| crystal | symmetry | system | theory | remark | result |
|---|---|---|---|---|---|
| non-crystalline InGaZnO4 | - | O atom (bonded to 1 In, 1 Ga and 2 Zn; to 2 In and 1 Zn without the defect; 3.45 Å from the defect) at interstitial H (charge -1; as a hydroxyl; nearest metals Zn at 2.1 Å, Ga at 2.4 Å, In at 2.5 Å, Zn at 2.6 Å and Zn at 2.7 Å) | r²SCAN | not checked against measurements; a learned potential made the glass; metals trap two of the electrons, and in HSE06 such forms are almost never as stable as charge +1; includes a lasting rearrangement of the glass; without the cell's charged background, about 0.2 eV higher per unit of positive charge; with the core hole its sign may differ | ΔE_B(O 1s, initial state) with respect to the pristine-film O average 0.07 eV; initial-state O 1s core-level binding energy shift relative to the same atom in the defect-free structure 0.40 eV |
| antipolar orthorhombic (Pbca) HfO2 with Fe on 12.5% of the cation sites and compensating vacancies on 3.12% of the O sites | - | stress-free, one quasi-random Hf28Fe4O62 cell | HSE06 on r²SCAN+rVV10 geometries | not checked against measurements; an electronic state is unsure | calculated band gap (counting any defect levels) 3.8 eV |
| gaseous HfPh(OMe)3 | - | name: trimethoxo(phenyl)hafnium | ωB97X-D3(BJ) | - | distance from the hafnium centre to a ligand carbon atom 2.240 Å; distance from the hafnium centre to a ligand oxygen atom 1.926 Å; narrowest C–Hf–O angle 105 °; maximum C–Hf–O valence angle 106 °; smallest ∠(O–Hf–O) 112 °; largest angle subtended at Hf by two O atoms 113 ° |
| Si-terminated C49-TiSi2(021) slab (cell edges a < c < b) with adsorbed CH2CHC | - | - | optB88-vdW//rev-vdW-DF2 | the same calculation in rev-vdW-DF2 missed its lab check | formation energy relative to CH4(g) and H2(g) 2.86 eV |
| elementary step NH2N* + * → NHN* + H* on Cu(111) | - | - | RPBE//rev-vdW-DF2 | not checked against measurements | reaction energy at infinite separation of the adsorbed species 0.42 eV |
| gaseous Hf(tBu)Cl2 | - | name: (tert-butyl)dichlorohafnium | ωB97M-V//ωB97X-D3(BJ) | not checked against measurements | adiabatic IP (cation undergoes rearrangement) 6.49 eV |
| electron-impact ion-pair formation from gas-phase (CF3)2CHOH giving CF3CH(CF2)OH⁺ and F⁻ | - | parent molecule: hexafluoroisopropanol | ωB97M-V//ωB97X-D3(BJ) | not checked against measurements | thermochemical onset at 0 K 10.26 eV |
| α-Ga2O3 | R-3c | Ti on Ga's site, charge +1, no free-carrier scattering, averaged over directions | PBEsol (partly with r²SCAN force constants) + T-matrix and Boltzmann transport | the same calculation in r2SCAN missed its lab check on dopants that give free carriers; the defect's scattering is probably a little low | number density of defects degrading the 300 K lattice thermal conductivity by 10% 3.4e+20 cm^-3 |
| amorphous phase of In-Ga-Zn-O with 10:1:1 cation stoichiometry | - | O atom (bonded to 4 In at 2.14 to 2.34 Å), quenched, defect-free, sample ID 3 | HSE06 on r²SCAN geometries | such values missed their lab check; a learned potential made the glass | ¹⁷O quadrupole coupling constant (C_Q) 1.91 MHz |
| RuO4 on hydroxyl-covered monoclinic HfO2 (-111) with μ1-OH, bridging OH and H2O densities of 2.3, 2.3 and 2.3 nm⁻², respectively | - | non-dissociative adsorption, θ = 0.76 nm⁻² | ωB97M-V//r²SCAN+rVV10 | not checked against measurements; a bond of the surface opens | adsorption energy (negative if bound) -0.59 eV |
| thermal ALD of CuAl2 on Al-terminated θ-CuAl2(001) from Cu(hfac)(vtms), then AlH(CH3)2 | - | doses: 10 Pa for 2 s then 100 Pa for 10 s, with 5 s purges, hfac: hexafluoroacetylacetonate, vtms: vinyltrimethylsilane, SiC5H12 | a mean-field microkinetic model on r²SCAN+rVV10//rev-vdW-DF2 (worse than guessing on published processes) | this model missed its lab check; the model has no sink for the precursor's carbon, so any that stays limits growth; some by-products' volatility is assumed; saturation is unsure, as dense layers rebuild the surface; the cycles deposit an excess of the co-reactant's metal, off the film's composition, with solid Al2O3 favoured; the co-reactant alone keeps depositing its own metal | net GPC (Al, 300 °C) 1e+06 atoms/nm²; net GPC (Cu, 300 °C) 0.53 atoms/nm²; net GPC (Al, 400 °C) 4.4e+06 atoms/nm²; net GPC (Cu, 400 °C) 0.92 atoms/nm² |
| V_Se–N_Se vacancy–substitution complex, coplanar, in isolated monolayer 2H-MoSe2 | - | - | HSE | not checked against measurements | E_form (neutral, N2(g) and Se(s) reservoirs) 4.65 eV |
| O at the coincidence interface of Cu(111) with Al-terminated α-Al2O3(0001) | - | one solute atom per 0.72 nm², matched at 13:4 surface cells, rotated by 13.9°, Al2O3 strained by -4.2% and -4.2% | RPBE | the same calculation in r2SCAN missed its lab check; an idealized interface, with no sites tried inside the Al2O3; the cell's two interfaces act on each other across the thin layer; the fracture surfaces are metastable | Rice-Wang change in work of separation per solute atom, solute on the Al2O3 fracture surface (negative if embrittling) 3.29 eV |
| an isolated pair of neutral K and Pb atoms | - | lowest electronic state found, relative to the separate atoms | scalar-relativistic Hartree-Fock | not checked against measurements | energy relative to the separated atoms at R = 0.7 Å 743.0 eV; energy relative to the separated atoms at R = 0.8 Å 455.8 eV; energy relative to the separated atoms at R = 0.9 Å 292.2 eV |
| clean tantalum (110) surface | - | ordered monolayer of the carboxylic acid C9H18O2 (R-COOH → RCOO* + ½ H2, R = octyl), 1-molecule cell, 4.35 molecules/nm² | r²SCAN+rVV10 on rev-vdW-DF2 geometries | this kind of calculation missed its lab check; such changes were mostly too negative; a carboxylate has bent over, and binds through its carbon too | overlayer-induced change in work function ΔW -1.78 eV |
| gaseous InBr3(thf) | - | name: tribromo(tetrahydrofuran)indium | ωB97X-D3(BJ) | - | shortest central atom–ligand distance d(In–Br) 2.442 Å; longest In(center)–Br(ligand) distance 2.460 Å; r(In-O) 2.218 Å; smallest ∠(Br–In–Br) 117 °; largest angle subtended at In by two Br atoms 121 °; narrowest Br–In–O angle 95 ° |
| 4H-SiC | P63mc | vacancy of C next to a vacancy of C, on the quasi-cubic site of C and the quasi-cubic site of C, net spin 0 μB at charge 0 and 1 μB at charge -1 | HSE | such values missed their lab check | reorganization energy in charge state 0, from the optimized geometry of charge state -1 0.48 eV; Huang-Rhys parameter for charge state 0, from the relaxed geometry of charge state -1 12; effective mode energy in charge state 0, one-dimensional 0/-1 configuration coordinate 36 meV; reorganization energy in charge state -1, from the optimized geometry of charge state 0 0.42 eV; Huang-Rhys parameter for charge state -1, from the relaxed geometry of charge state 0 10; effective mode energy in charge state -1, one-dimensional 0/-1 configuration coordinate 35 meV |
| P-for-Si substitution at the (112)[1-10] symmetric tilt grain boundary in MoSi2 with the C11b structure | - | areal solute density 1/0.82 nm⁻² | GGA-PBEsol | not checked against measurements | effect of solute on work of separation, per solute atom, Rice-Wang (positive = cohesion-enhancing, negative = embrittling), ground-state solute site on either fracture surface -0.45 eV |
| (Ca, Ti)-codoped w-AlN with Ca on 8.33% and Ti on 8.33% of cation sites | - | fully relaxed, single Al40Ca4Ti4N48 SQS | r²SCAN | the same calculation in HSE06 missed its lab check | calculated band gap (counting any defect levels) 2.0 eV |
| reaction Rh(acac)3* + H* → Rh(acac)2* + Hacac* on Rh(111) precovered with 5.1 H per nm² | - | 1.57 nm² cell, Hacac: acetylacetone (enol), acac: acetylacetonate | optB88-vdW//rev-vdW-DF2 | the same calculation in rev-vdW-DF2 missed its lab check on clean surfaces' barriers; the barrier may be too low, as DFT didn't follow the whole path; DFT didn't follow the whole path | barrier height from the separately adsorbed reactants 1.41 eV |
| hydroxylated monoclinic ZrO2(-111) slab carrying 4.5 bridging OH groups per square nanometer | - | band of the bend of OH bonded to two Zr (the higher in wavenumber of 2 such; 6 modes per cell), cell covering 1.3 square nanometres | r²SCAN+rVV10 | such values missed their lab check in r2SCAN+rVV10 | intensity-weighted ⟨ν̃_harm⟩ 775 cm⁻¹; harmonic wavenumber after deuteration (H → D) 580 cm⁻¹ |
| D022 Ni3V | - | r2SCAN-relaxed structure | LAK + Boltzmann transport with a constant mean free path | not checked against measurements | Δρ_⊥/ρ_0 (orbital, averaged over three axes, Bλ = 100 T·nm) 0.19 %; Δρ_⊥/ρ_0 (orbital, averaged over three axes, Bλ = 1000 T·nm) 11 %; relative resistivity change from orbital motion in a longitudinal magnetic field, averaged over three axes at Bℓ = 100 T nm 0.14 %; relative resistivity change from orbital motion in a longitudinal magnetic field, averaged over three axes at Bℓ = 1000 T nm 10 % |
| gas-phase ligand exchange SiH3N(CH3)2 + AlI3 → SiH3I + Al(N(CH3)2)I2 | - | - | CCSD(T)//ωB97X-D3(BJ) | not checked against measurements | ΔH_rxn at 298 K 11.8 kJ/mol |
| H-covered GaN(0001) | - | reaction Ga(CH3)3(g) + H* → Ga(CH3)2* + CH4(g) (exchange with a surface group; the molecule's C atom bonds to the surface group's H atom, and the rest of the molecule stays on the surface) at a surface Ga atom, H on three top atoms in four, 1.05 nm² cell | RPBE//r²SCAN+rVV10 | not checked against measurements; other bonds change too; the product isn't quite the equation's | E_a,rev (from adsorbed products) 1.08 eV |